| Compound | Symmetry | System | Method | Remark | Substitution energy [eV] |
|---|---|---|---|---|---|
| Cr2AlC MAX phase | P63/mmc | Re substituting for Al, 1 in 8 | r2SCAN | doubtful: the cells may be in different spin or electronic states, so their differences needn't come from the stated change | -0.03 |